Calculated properties

r²SCAN+rVV10 gives the etch step (*O)2Si(OH)2 + H2O(g) + H2O(g) → (*O)Si(OH)3 + *OH + H2O(g) (H2O breaking the Si-O back bond, with a second H2O as the proton's relay; once the site has reacted with 1 H2O) on amorphous SiO2 with 1.4 free OH per nm² (at the Si that starts bonded to O at 1.61, O at 1.63, O at 1.63 and O at 1.64 Å, whose 1.61 Å bond breaks, 1.45 nm² cell) (remark: not checked against measurements; one patch of a glass that a learned potential made; one site of one small amorphous model; the surface is metastable, as it has a lower form) a total adsorption energy of the two co-adsorbed reactants (negative for exothermic adsorption) of -2.32 eV, an energy of the separated products relative to the separated reactants of -0.48 eV, a reaction energy from separated reactants to separated products at the most favorable site found of -0.71 eV and an energy of the adsorbed products relative to the separated reactants of -0.93 eV.